Simulation summary

CsIr2SbAs [I4mm] was studied in r²SCAN, where its formation energy equals -0.49 eV per atom.